Relaxed structures from a DFT study of an ordered monolayer of the phosphonic acid C4H11O3P (R-PO(OH)2 → RPO3H* + ½ H2, R = butyl) on bare W(110)

They can include metastable forms, forms that only their symmetry keeps from distorting, and reference structures, such as a clean host or a free molecule. Many lattices were held, and may come from another functional. Learned potentials proposed many of the starting structures, and made any amorphous part.

A slab (8 C, 20 H, 6 O, 2 P and 28 W atoms), relaxed in rev-vdW-DF2 with the first 14 atoms held:
64
Lattice="4.563 10.3248 0 -3.6504 2.5812 0 0 0 36" pbc="T T F"
W -1.825 1.291 1
W -2.738 3.872 1
W 0 3.872 1
W -0.913 6.453 1
W 1.825 6.453 1
W 0.913 9.034 1
W 3.65 9.034 1
W 0 0 3.235
W -0.913 2.581 3.235
W -1.825 5.162 3.235
W 0.913 5.162 3.235
W 0 7.744 3.235
W 2.738 7.744 3.235
W 1.825 10.325 3.235
W -1.823 1.293 5.501
W -2.735 3.873 5.492
W 0.007 3.872 5.461
W 1.82 6.449 5.507
W -0.909 6.457 5.508
W 0.906 9.033 5.462
W 3.647 9.033 5.48
W -1.83 5.16 7.604
W 2.75 7.747 7.602
W -0.9 2.586 7.746
W 1.82 10.312 7.673
W 4.549 10.314 7.69
W 0.893 5.125 7.751
W 0.019 7.786 7.767
O -1.08 2.486 9.9
O 0.766 5.208 9.926
O 0.254 7.737 9.874
O 0.911 12.758 9.89
O 2.109 10.575 10.115
H 3.061 10.188 10.154
P -2.35 1.84 10.443
H 1.692 4.138 10.679
P 0.213 6.437 10.686
O -1.265 6.17 11.19
H 2.283 6.588 11.742
H -2.855 4.108 12.092
C 1.252 6.612 12.144
C -2.373 1.992 12.236
H 1.093 8.763 12.318
H -1.162 3.774 12.386
H 1.22 11.913 12.582
H -1.582 1.341 12.652
C -2.178 3.451 12.67
H 1.13 5.701 12.758
C 1.039 7.878 12.979
H 0.028 7.871 13.424
H 3.095 7.979 13.622
H 0.797 3.214 14
C 2.091 7.992 14.086
C -2.401 3.668 14.166
H 2.01 10.158 14.347
H 0.223 0.77 14.436
H -1.152 5.446 14.363
C -2.187 5.127 14.572
H -1.721 3.014 14.743
H 2.043 7.09 14.724
C 1.943 9.24 14.954
H 0.971 9.256 15.472
H -2.382 5.285 15.644
H 2.732 9.289 15.722
